Computed values

formula & system & functional & remark & Ru 3d5/2 binding energy (referenced to the Fermi level, calibrated to one measured line) [eV] & Ru 3d5/2 CLS relative to the substrate component [eV] \\
\hline
H_fcc/Ru(0001) at θ_H = 1 & surface Ru atom (bonded to 2 H and 9 Ru, and to Zr of the adsorbate; level with the adsorbate-free surface's top heavy atom; one of 2 alike) beside intact adsorbed Zr(NMe2)4, coverage 0.99 per nm² & RPBE ΔSCF on r²SCAN+rVV10 geometries & its lab check passed, but had no case like this; partly dissociated, with a bond stretched by over 18%; a bond of the surface opens & 279.72 & -0.28 \\